Simulation summary

Q: What does PBEsol give for Ga9NAs8 (P31m)?
A: The formation energy per atom is -0.27 eV/atom.

Q: What does AM05 give for Sc2In2AlN5 (#166)?
A: The orientationally averaged effective hole mass (harmonic average) is 0.638 m₀.

Q: What does PBEsol give for Cd4HgS3Se2 (#44)?
A: The orientationally averaged effective hole mass (harmonic average) is 0.149 m₀, the Hill shear modulus is 16.41 GPa, the E_Hill is 44.92 GPa, the Poisson's ratio (Voigt–Reuss–Hill average) is 0.369 and the polycrystalline longitudinal sound velocity is 3.705 km s⁻¹.

Task: estimate the PBEsol result for ScBN2 (R3m).
Answer: volume 9.7 Å³ per atom

Q: What does LDA give for TiIrGe (#187)?
A: The in-plane ρλ product is 14.52 10⁻¹⁶ Ω m² and the (ρλ)_c is 5.949 10⁻¹⁶ Ω m².

Task: estimate the PET-MAD-S 1.6 (machine-learned potential) result for Cs4Ag2PAs (#38).
Answer: volume 35.9 Å³ per atom

Task: estimate the PBEsol result for Al3As2Sb (#119).
Answer: bulk modulus K 65 GPa

Q: What does PBEsol give for PbSn3SeS3 (#38)?
A: The maximum phonon frequency at Γ (simulation cell) is 215.0 cm⁻¹.

Q: What does PET-OMat-S+D3(BJ) (machine-learned potential) give for MgZn2SeTe2 (#156)?
A: The bulk modulus K is 46 GPa.

Task: estimate the r2SCAN result for Cu2HgSiSe4 (I-42m) (remark: doubtful: the gap is so narrow that the bands may be inverted).
Answer: orientationally averaged effective hole mass (harmonic average) 0.163 m₀

Task: estimate the PBEsol result for La3CuAl3Si2 (#189).
Answer: electronic density of states near the Fermi level (within about 0.2 eV) 0.526 states/eV per atom, Hill shear modulus 42.27 GPa, E_Hill 107.5 GPa, C11 107.3 GPa, C12 58.53 GPa and C13 59.30 GPa

Q: What does HSE06 give for SrAuZn2Ga (#44)?
A: The bulk modulus K is 58 GPa.

Task: estimate the r2SCAN result for La2IrNi2 (#71).
Answer: intrinsic resistivity at 300 K 90.1 μΩ cm

Task: estimate the HSE06 result for GeV2C2Sn (#156).
Answer: calculated bandgap 0.00 eV

Task: estimate the N12 result for Ba2IrZnN (P4/mmm) (-1% uniaxial strain along [110]).
Answer: electronic density of states near the Fermi level (within about 0.2 eV) 0.467 states/eV per atom, energy relative to the unstrained structure 0.182 meV atom⁻¹ and uniaxial normal stress (compression negative) -0.188 GPa

Task: estimate the PET-OMAD-S (machine-learned potential) result for AuAg2 (#71).
Answer: Hill shear modulus 39.53 GPa, E_Hill 107.5 GPa, Poisson's ratio (Voigt–Reuss–Hill average) 0.360, polycrystalline longitudinal sound velocity 3.637 km s⁻¹, transverse wave speed cT in a polycrystalline solid 1.700 km s⁻¹ and θD from the mean sound velocity 222.9 K

Q: What does PBEsol give for ScVO4 (#63)?
A: The Hill shear modulus is 47.40 GPa, the E_Hill is 120.5 GPa, the Poisson's ratio (Voigt–Reuss–Hill average) is 0.271, the polycrystalline longitudinal sound velocity is 6.634 km s⁻¹ and the transverse wave speed cT in a polycrystalline solid is 3.719 km s⁻¹.

Task: estimate the PET-MAD-S 1.6 (machine-learned potential) result for Cu2CdSiSeTe3 (Cm) (-2% uniaxial strain along [100]) (remark: without LO-TO splitting).
Answer: highest optical phonon frequency at Γ 365 cm⁻¹

Q: What does r2SCAN give for Ti6CN5 (#164)?
A: The electronic density of states near the Fermi level (within about 0.4 eV) is 0.374 states/eV per atom.

Q: What does r2SCANh give for In3AlAs4 (#25)?
A: The calculated bandgap is 1.10 eV.

Q: What does PBEsol give for InAlN2 (#156)?
A: The volume is 12.9 Å³ per atom.

Task: estimate the MS-B86bl result for 2H-YCuO2 (P63/mmc) (-0.8% uniaxial strain along [0001]).
Answer: volume 15.6 Å³ per atom

Q: What does HSE06 give for InAl2P2Sb (#119)?
A: The calculated bandgap is 1.65 eV.

Q: What does HSE06 give for YPt4Ag (F-43m) (remark: doubtful: it includes the strain energy of another functional's geometry)?
A: The formation energy per atom is -0.85 eV/atom.